YAlNb2O8 in C2 by LDA (remark: doubtful: it includes the strain energy of another functional's geometry) → formation energy -3.30 eV/atom